DFT results

Task: estimate the LAK result for Be11Al2Si11P24 [P1].
Answer: decomposition energy (negative if stable) 14 meV/atom